gaseous PFCl (name: chlorofluorophosphorus) was studied in G0W0@ωB97X-D3(BJ)//ωB97X-D3(BJ) (remark: not checked against measurements), where its binding energy of occupied level 1 (counted from the highest, with levels of like energy grouped) equals 9.1 eV, its binding energy of occupied level 2 (counted from the highest, with levels of like energy grouped) equals 12.0 eV, its binding energy of occupied level 3 (counted from the highest, with levels of like energy grouped) equals 12.5 eV, its binding energy of occupied level 4 (counted from the highest, with levels of like energy grouped) equals 12.8 eV, its binding energy of occupied level 5 (counted from the highest, with levels of like energy grouped) equals 13.0 eV and its binding energy of occupied level 6 (counted from the highest, with levels of like energy grouped) equals 13.4 eV. An O atom (bonded to 1 Hf at 1.93 Å and 1 Zr at 1.99 Å with an angle of 102°; 2.4 Å from the defect's centre; 0.2 Å into the amorphous SiO2 from the SiO2/Hf0.5Zr0.5O2 interface nearest the channel's lower face) at interstitial H (charge -1; 2.2 Å into the amorphous SiO2 from the SiO2/Hf0.5Zr0.5O2 interface nearest the channel's lower face) in a stack of Si(001)/SiO2/Hf0.5Zr0.5O2 stack was studied in r²SCAN ΔSCF on HSE06 geometries (remark: atoms' shifts narrowly missed their lab check; one small model of the interface), where its core-level O 1s binding-energy shift (relative to the mean line inside the amorphous SiO2 on the channel's upper face without the defect) equals -2.75 eV. Within r²SCAN+rVV10, the layered hexagonal polymorph of Al0.75Sc0.25N (kept unbuckled) containing 2.08% silicon in its cation sublattice and 2.08% carbon in its anion sublattice (zero external stress, random alloy modelled by one Al35Sc12SiCN47 SQS) is found to have a mean Bader charge of Al of 2.51 e, a mean Bader charge of Sc of 1.88 e, a mean Bader charge of Si of 3.09 e, a mean Bader charge of N of -2.35 e and a mean Bader charge of C of -3.12 e. Within r²SCAN+rVV10, a surface Co atom (bonded to 9 Co, and to Br and Hf of the adsorbate; 0.1 Å above the adsorbate-free surface's top heavy atom; one of 2 alike) beside intact adsorbed HfBr4 on adsorbate-free Co(0001) (coverage 1.19 × 10¹⁴ cm⁻²) is found to have a shortest bond length Co-Co of 2.45 Å, a longest bond length Co-Co of 2.50 Å, a bond length Co-Br (to the adsorbate) of 2.63 Å and a bond length Co-Hf (to the adsorbate) of 3.15 Å. gaseous Ir(EtCp)(CO) (name: carbonyl(ethylcyclopentadienyl)iridium) was studied in G0W0@ωB97X-D3(BJ)//ωB97X-D3(BJ) (remark: not checked against measurements; a ground state's spin is unsure), where its binding energy of occupied level 19 (counted from the highest, with levels of like energy grouped) equals 15.7 eV, its binding energy of occupied level 20 (counted from the highest, with levels of like energy grouped) equals 15.9 eV, its binding energy of occupied level 21 (counted from the highest, with levels of like energy grouped) equals 17.2 eV, its binding energy of occupied level 22 (counted from the highest, with levels of like energy grouped) equals 18.1 eV, its binding energy of occupied level 23 (counted from the highest, with levels of like energy grouped) equals 18.4 eV and its binding energy of occupied level 24 (counted from the highest, with levels of like energy grouped) equals 18.5 eV. Within PBEsol on HSE06 geometries, N on Si's site next to S on Si's site in diamond cubic Si (space group Fd-3m) (charge 0, spin 1/2, about C3v symmetry, nucleus: Si with 4 Si at 2.36 to 2.37 Å, 5.92 Å from the atom with the most spin, mean of 6 alike) (remark: the cell is far too small for this state; sensitive to the k-mesh; the isotropic part lacks core polarization) is found to have an isotropic ²⁹Si hyperfine coupling a of -15.1 MHz and an axial ²⁹Si hyperfine coupling b (A∥ = a + 2b) of -0.34 MHz. Within hybrid DFT (HSE06), arsenic at the selenium position in cubic MgZn3Se4 (space group P-43m) (chemically ordered alloy) (remark: a further charge may be stable; not checked against measurements) is found to have a lowest stable charge of -1 e. The complex formed by fluorine at the oxygen position and niobium at the zirconium position in monoclinic ZrO2 (space group P21/c) (charge 0, spin 1, on the O site with 3 Zr at a mean 2.09 Å, about C1 symmetry, nucleus: Nb with 6 O at 2.09 to 2.28 Å and 1 F at 2.22 Å, part of the defect and with the most spin) was studied in hybrid DFT (HSE06) (remark: transition-metal guests' couplings missed their lab check; the orbital term is left out, and may be large), where its axial ⁹³Nb hyperfine coupling b (A∥ = a + 2b) equals -25.4 MHz. An O atom (bonded to 3 Ga; 3.87 Å from the defect) at an O vacancy (charge 0; the missing O was bonded to 1 In and 2 Ga; nearest metals In at 1.6 Å, Ga at 1.7 Å, Ga at 2.4 Å, Ga at 3.2 Å and Ga at 3.7 Å) in amorphous In-Ga oxide (In:Ga = 1:2) was studied in HSE06 on r²SCAN geometries (remark: such values missed their lab check; a learned potential made the glass), where its quadrupole coupling C_Q of ¹⁷O equals 6.86 MHz. Nb on Hf's site next to interstitial O in monoclinic HfO2 (space group P21/c) (charge -2, spin 1/2, about C1 symmetry, nucleus: Nb with 8 O at 2.03 to 2.37 Å, part of the defect and with the most spin) was studied in DD-PBE0 on HSE06 geometries (remark: transition-metal guests' couplings missed their lab check; much of the isotropic part may be the PAW potential's error; the PAW potential put a test molecule's isotropic part far off; the orbital term is left out, and may be large), where its isotropic ⁹³Nb hyperfine coupling a equals -241 MHz. Os on Ti's site in tetragonal SrTiO3 (space group I4/mcm) (net spin 2 μB at charge +2 and 3 μB at charge +1) was studied in hybrid DFT (HSE06) (remark: depends on the cell's size; may include a distortion of the host itself; such energies were too low in their lab check), where its vertical emission energy if radiative (electron capture at charge +2) equals 1.15 eV, its vertical photoionization energy (electron release from charge +1) equals 2.94 eV, its vertical emission energy if radiative (hole capture at charge +1) equals 0.41 eV and its vertical photoionization energy (hole release from charge +2) equals 2.20 eV. a single Au adatom on Pt(111) under 3% of biaxial compression was studied in RPBE (remark: not checked against measurements; the adatom is partly embedded, or the surface buckles under it; probably depends on the cell's size), where its hopping diffusion barrier in the easiest direction equals 0.124 eV.